[PBEsol on HSE06 geometries] disilicon dinitride oxide (Si₂N₂O) in Cmc2₁, #36, complex formed by fluorine substituting for oxygen and antisite nitrogen on the oxygen sublattice (FO–NO), charge +1, spin 1/2, about Cs symmetry, nucleus: N with 3 Si at 1.68 to 1.74 Å, 2.64 Å from the atom with the most spin, mean of 2 alike: a_iso(¹⁴N) = 7.67 MHz, nitrogen-14 anisotropic hyperfine parameter (A∥ − a)/2 = 3.33 MHz, ¹⁴N nuclear quadrupole coupling constant = -1.56 MHz, Voronoi atomic spin population ρ = 0.062 electrons
[r2SCAN+rVV10] bare monoclinic-phase HfO₂ (001) substrate, Cl atom (bonded to Si; one of 2 alike) of intact adsorbed SiCl4, coverage 0.95 per nm² (remark: the surface is metastable, as it has a lower form; at best metastable, as a reacted form is lower): Cl-Si bond distance = 2.15 angstrom, Δz above the uppermost heavy atom of the adsorbate-free surface = 2.8 angstrom